r2SCAN predicts that a zinc substitutional on gallium paired with a germanium substitutional on gallium (Zn_Ga–Ge_Ga) in wurtzite GaN (P6_3mc) (net charge 0 e) (remark: such values missed their lab check) has a N 1s EB(defective) − EB(pristine) in the initial-state picture for an atom 1.1 Å from the defect centre of 0.12 eV, an initial-state N 1s core-level binding-energy shift relative to the perfect crystal, averaged over 2 atoms 2.5 Å from the defect center of 0.58 eV, an initial-state N 1s core-level binding-energy shift relative to the perfect crystal, averaged over 2 atoms 2.6 Å from the defect center of -0.50 eV, a N 1s EB(defective) − EB(pristine) in the initial-state picture for an atom 3.3 Å from the defect centre of 0.57 eV and a N 1s EB(defective) − EB(pristine) in the initial-state picture for an atom 3.4 Å from the defect centre of -0.53 eV.
r2SCAN gives a silicon substitutional on boron paired with a silicon substitutional on boron (Si_B–Si_B) in cubic BN (F-43m) (net charge 0 e) (remark: such values missed their lab check) a N 1s EB(defective) − EB(pristine) in the initial-state picture for an atom 1.4 Å from the defect centre of -0.72 eV, an initial-state N 1s core-level binding-energy shift relative to the perfect crystal, averaged over 4 atoms 2.2 Å from the defect center of -0.17 eV, an initial-state N 1s core-level binding-energy shift relative to the perfect crystal, averaged over 2 atoms 2.7 Å from the defect center of 0.20 eV and an initial-state N 1s core-level binding-energy shift relative to the perfect crystal, averaged over 2 atoms 2.8 Å from the defect center of -0.08 eV.